First-principles data

TiMo2Al [F-43m, cubic]
functional: OFR2
density of states within about 0.4 eV of the Fermi energy: 0.902 states/eV per atom

Zr6AuAg [I4/mmm], neutral Zr vacancy (next to 12 Zr), 32-atom cell
functional: r²SCAN
density of states within about 0.4 eV of the Fermi energy: 0.930 states/eV per atom

CoNi4 [I4/m, tetragonal]
functional: PBEsol
lowest ω_opt(Γ) (< 0 if imaginary): 212.8 cm-1

Cd2HgZn3Se6 [P3m1, trigonal], Sb incorporated on the Cd sublattice (Sb_Cd) (site 2 of 2), Sb doping level: 12.5%
functional: B3LYP
remark: doubtful
net spin magnetization integrated over the cell: 0.500 μB
maximum site-projected spin moment: 0.212 μB

K2HgGeSe4 [I-42m], (100) surface, 4.0 Å film
functional: BLYP
valence band maximum below the vacuum level: 4.81 eV

ZrTaNb2 [P4/mmm], neutral Zr-on-Ta antisite, 32-atom cell, from the pure elements
functional: rev-vdW-DF2
remark: doubtful: it includes the strain energy of another functional's geometry
energy of formation: 0.24 eV

Sn6S2SeTe3 [C2/m, monoclinic], Po incorporated on the Te sublattice (Po_Te) (site 2 of 2), substitution level 1/9
functional: revPBE0
remark: doubtful
calculated largest energy gap near the Fermi level: 0.433 eV
calculated electronic gap between occupied and empty levels: 0.433 eV

Ti5V3Al2N6 [P3m1, trigonal], Bi incorporated on the Ti sublattice (Bi_Ti) (site 2 of 5), Bi doping level: 20%
functional: LDA
density of states within about 0.4 eV of the Fermi energy: 0.441 states/eV per atom

Nb5Se4 [I4/m], Mo substituting for Nb (7-fold site), 1 in 15
functional: LDA
remark: doubtful: it includes the strain energy of another functional's geometry
energy of substitution: 1.06 eV

Ra2LuMoO6 [Fm-3m, cubic]
functional: PET-MAD-S 1.6 (machine-learned potential)
lowest ω_opt(Γ) (< 0 if imaginary): 98.27 cm-1

(110) KBaSb surface [F-43m, cubic], 11.5-Å-thick slab
functional: LDA
remark: doubtful: it includes the strain energy of another functional's geometry
specific surface energy: 0.39 J m-2

MgSO4 [Pmn2_1, orthorhombic], neutral O vacancy defect (Vac_O) (site 1 of 3), 24 atoms per supercell, pure elements as reference
functional: HSE06
energy of formation: 2.81 eV

(100) WPtNi surface [I4mm, tetragonal], 5.4-Å-thick slab
functional: PBEsol
density of states within about 0.2 eV of the Fermi energy: 1.234 states/eV per atom

SrRh2SiGe [I4mm], neutral Rh vacancy, 25-atom cell, from the pure elements
functional: PBEsol
energy of formation: 2.43 eV

Nb6WRh [I4/mmm], neutral Nb vacancy (8-fold site), 32-atom cell
functional: HSE06
density of states within about 0.4 eV of the Fermi energy: 0.664 states/eV per atom

Y2RhNiAl [Imm2], (100) surface, 4.1 Å film
functional: r2SCAN+rVV10
specific surface energy: 1.52 J m-2

MgPdCuO4 [Imma, orthorhombic], neutral Cu vacancy defect (Vac_Cu), 28-atom host supercell
functional: HISS
calculated largest energy gap near the Fermi level: 1.653 eV
calculated electronic gap between occupied and empty levels: 1.653 eV
net spin magnetization integrated over the cell: 1 μB
maximum site-projected spin moment: 0.807 μB

MgSc3Ru2 [P4/mmm, tetragonal], Pt incorporated on the Ru sublattice (Pt_Ru), substitution level 1/8
functional: HSE06
density of states within about 0.4 eV of the Fermi energy: 0.401 states/eV per atom

YScAgCu, (110) film, about 10 Å thick, with La for the outermost Y
functional: r²SCAN
work function φ: 2.92 eV

LaCo2BP [I4mm], neutral Co vacancy, 25-atom cell
functional: PBEsol
density of states within about 0.4 eV of the Fermi energy: 0.586 states/eV per atom

(11-20) Ru2IrCo surface [P-6m2, hexagonal], 4.0-Å-thick slab
functional: r²SCAN
net magnetic moment μ: 1.11 μB per atom

Pt3TeSSe4 [P3m1, trigonal], Cl incorporated on the Se sublattice (Cl_Se) (site 4 of 4), substitution level 1/16
functional: r²SCAN
density of states within about 0.4 eV of the Fermi energy: 0.265 states/eV per atom

Sr4BiP2 [I-42d, tetragonal], Eu incorporated on the Sr sublattice (Eu_Sr), substitution level 1/16
functional: HISS
density of states within about 0.4 eV of the Fermi energy: 0.442 states/eV per atom
near-EF spin polarization: 38.27 %
net spin magnetization integrated over the cell: 3.625 μB
maximum site-projected spin moment: 6.535 μB

KCuS [P6_3/mmc, hexagonal], neutral S vacancy defect (Vac_S), 24-atom host supercell
functional: HISS
calculated largest energy gap near the Fermi level: 2.191 eV
calculated electronic gap between occupied and empty levels: 2.191 eV

Zr3AlN [Cmcm], Ta substituting for Zr (14-fold site), 1 in 18
functional: optPBE-vdW
density of states within about 0.4 eV of the Fermi energy: 0.629 states/eV per atom

Cu2InAlO4 [Pmma, orthorhombic], neutral Al vacancy defect (Vac_Al), 32-atom host supercell
functional: DD-r2SCANH
calculated electronic gap between occupied and empty levels: 0.000 eV
net spin magnetization integrated over the cell: 3 μB
maximum site-projected spin moment: 0.296 μB

Ba3SrO4 [Amm2]
functional: HSE06
average distance between Sr and its 4 nearest neighbours: 2.448 Å

ZrSnPt3Se10 [P3m1, trigonal], Bi incorporated on the Se sublattice (Bi_Se) (site 7 of 10), substitution level 1/30
functional: rVV10
density of states within about 0.4 eV of the Fermi energy: 0.265 states/eV per atom

Ga5Al2As5Sb2 [P1]
functional: vdW-DF3-opt1
calculated largest energy gap near the Fermi level: 0.337 eV
calculated electronic gap between occupied and empty levels: 0.337 eV

(100) Rb2VCl3F surface [Immm, orthorhombic], 10.5-Å-thick slab
functional: r2SCAN+D3(BJ)-ATM
remark: not the ground state
valence band maximum below the vacuum level: 2.76 eV

WAlO4 [C2/m, monoclinic], Mg incorporated on the W sublattice (Mg_W), Mg doping level: 16.7%
functional: rev-vdW-DF2
calculated largest energy gap near the Fermi level: 1.272 eV
calculated electronic gap between occupied and empty levels: 1.272 eV

(110) Heusler FeCo2Ga surface, 6.0-Å-thick slab
functional: r²SCAN
work function φ: 4.77 eV